Computed values

the CoNiSi4(11-20) surface [R-3m, No. 166] (7.6 Å thick) was studied in GGA-PBEsol (remark: doubtful: it includes the strain energy of another functional's geometry), where its surface energy equals 1.80 J/m².
The (010) surface of Ga2AlSb3 [Imm2] (19.5 Å film) was studied in GGA-PBEsol, where its surface energy equals 0.55 J/m².
the B2FeNi(100) surface [Pmn21, No. 31] (9.2 Å thick) was studied in GGA-PBE (remark: doubtful), where its surface energy equals 2.97 J/m².
the ordered Hf0.75Zr0.25N(010) surface [C2/m, No. 12] (6.4 Å thick) was studied in r²SCAN, where its surface energy equals 2.96 J/m².
the Al6CuRu2(100) surface [C2/m, No. 12] (8.4 Å thick) was studied in PET-MAD-S 1.6 (machine-learned potential), where its surface energy equals 1.56 J/m².
the Al2Li3(0001) surface [R-3m, No. 166] (9.4 Å thick) was studied in PET-OMat-S (machine-learned potential), where its surface energy equals 1.80 J/m².
The (110) surface of Li2PtSb [F-43m] (6.7 Å film) was studied in SevenNet-l3i5 (machine-learned potential), where its surface energy equals 0.52 J/m².
Within MACE-MPA-0 (machine-learned potential), the CaLiN(010) surface [Pnma, No. 62] (5.4 Å thick) is found to have a surface energy of 1.06 J/m².
Within GGA-PBE, the (111) surface of Al3Ag [Pm-3m] (18.8 Å film) is found to have a surface energy of 0.59 J/m².
Within r²SCAN, the FeNbSb half-Heusler(110) surface (8.4 Å thick) (remark: doubtful: it includes the strain energy of another functional's geometry) is found to have a surface energy of 2.10 J/m².
the rock-salt MgSe(001) surface (16.3 Å thick) was studied in r²SCAN, where its surface energy equals 0.40 J/m².
the ordered Mg0.5Hg0.5Te(11-20) surface [R3m, No. 160] (9.2 Å thick) was studied in revTPSS (remark: doubtful: it includes the strain energy of another functional's geometry), where its surface energy equals 0.21 J/m².
the R-Nb2O5(100) surface (19.4 Å thick) was studied in GGA-PBEsol (remark: doubtful: it includes the strain energy of another functional's geometry), where its surface energy equals 0.80 J/m².
Within LDA (VWN), the HgY(110) surface [Pm-3m, No. 221] (15.6 Å thick) (remark: doubtful: it includes the strain energy of another functional's geometry) is found to have a surface energy of 1.11 J/m².
Within r²SCAN, the AsBr2Pb2Rb(11-20) surface [P-6m2, No. 187] (6.4 Å thick) is found to have a surface energy of 0.32 J/m².
Within vdW-DF, the (11-20) surface of InGaZnO4 [R3m] (5.0 Å film) (remark: doubtful: it includes the strain energy of another functional's geometry) is found to have a surface energy of 1.19 J/m².
the Ba2Ca5(100) surface [C2/m, No. 12] (19.7 Å thick) was studied in PET-OMat-S (machine-learned potential), where its surface energy equals 0.33 J/m².
the CN2Ti3(10-10) surface [P-3m1, No. 164] (7.8 Å thick) was studied in GGA-PBEsol, where its surface energy equals 3.35 J/m².
the LaSbTe(100) surface [P4/nmm, No. 129] (10.9 Å thick) was studied in optB88-vdW (remark: doubtful: it includes the strain energy of another functional's geometry), where its surface energy equals 0.97 J/m².
the ordered Hg0.5Zn0.5Se(10-10) surface [P63mc, No. 186] (7.2 Å thick) was studied in GGA-PBEsol, where its surface energy equals 0.28 J/m².
Within GGA-PBE, the ordered Mg0.5Zn0.5O(100) surface [C2/m, No. 12] (19.3 Å thick) is found to have a surface energy of 0.73 J/m².
the GeTiW(10-10) surface [P-62m, No. 189] (6.1 Å thick) was studied in GGA-PBEsol, where its surface energy equals 2.41 J/m².
the AgIn(11-20) surface [P3m1, No. 156] (6.2 Å thick) was studied in PET-OMAD-S (machine-learned potential), where its surface energy equals 0.58 J/m².
the MgO2Pb(100) surface [P4/nmm, No. 129] (9.6 Å thick) was studied in PBE+D3, where its surface energy equals 0.93 J/m².